Calculated properties

NiHfGeSi in #6, -2.4% biaxial strain in the (001) plane by GGA-PBE → distance from Si to its farthest first-shell neighbor 2.395 Å, ε$_{zz}$ (z normal to the (001) plane) 2.300 %
GeSi$_{2}$O$_{6}$ in #21, -0.5% biaxial strain in the (001) plane by GGA-PBEsol → distance from Si to its farthest first-shell neighbor 1.620 Å, ε$_{zz}$ (z normal to the (001) plane) 0.620 %
ZrGeSi2O8 in P2/m, +2% biaxial strain in the (100) plane by GGA-PBE → distance from Si to its farthest first-shell neighbor 1.882 Å, ε$_{zz}$ (z normal to the (100) plane) -1.994 %
WMoSi4 in P2, -1.6% biaxial strain in the (001) plane by GGA-PBEsol → distance from Si to its farthest first-shell neighbor 2.697 Å, ε$_{zz}$ (z normal to the (001) plane) 0.879 %
HfSi2O6 in C2, +0.8% biaxial strain in the (001) plane by GGA-PBE → distance from Si to its farthest first-shell neighbor 1.640 Å, ε$_{zz}$ (z normal to the (001) plane) -0.400 %
Ge$_{4}$Si in #74, +3% biaxial strain in the (001) plane by GGA-PBEsol → distance from Si to its farthest first-shell neighbor 2.444 Å, ε$_{zz}$ (z normal to the (001) plane) -2.397 %
HfTi2SiO8 in C2/m, +2% biaxial strain in the (001) plane by GGA-PBE → distance from Si to its farthest first-shell neighbor 1.925 Å, ε$_{zz}$ (z normal to the (001) plane) -2.133 %
Si2N2O in Cmc21, +2.4% biaxial strain in the (001) plane by GGA-PBEsol → distance from Si to its farthest first-shell neighbor 1.754 Å, ε$_{zz}$ (z normal to the (001) plane) -0.854 %